First-principles data

r²SCAN gives interstitial N in HfZrO4 in Pc (net spin 1 μB at charge +2 and 0 μB at charge +1, in a metastable form at charge +1) a mass-weighted displacement ΔQ between the charge states (+2/+1) of 2.49 amu^½ Å and a largest displacement of an atom between the charge states (+2/+1) of 0.25 Å. DD-r2SCAN predicts that an Al antisite on the As site in aluminum arsenide (total magnetic moment 2 μB for q = +2 and 3 μB for q = +1) (remark: one charge is never the lowest (negative U)) has a mass-weighted displacement ΔQ between the charge states (+2/+1) of 3.39 amu^½ Å and a largest displacement of an atom between the charge states (+2/+1) of 0.52 Å. DD-r2SCAN gives the Ge–Te complex (Ge(Si)–Te(Si)) in silicon (total magnetic moment 0 μB for q = +2 and 1 μB for q = +1) a mass-weighted displacement ΔQ between the charge states (+2/+1) of 0.47 amu^½ Å and a largest displacement of an atom between the charge states (+2/+1) of 0.03 Å. r²SCAN gives F replacing O in disilicon dinitride oxide in Cmc2_1, #36 (spin state with total moment 1 μB for defect charge 0 and 0 μB for defect charge -1, metastable form of the defect at charge 0) (remark: one charge is never the lowest (negative U); it has rearranged away from the named sites) a mass-weighted displacement ΔQ between the charge states (0/-1) of 6.59 amu^½ Å and a largest displacement of an atom between the charge states (0/-1) of 0.88 Å.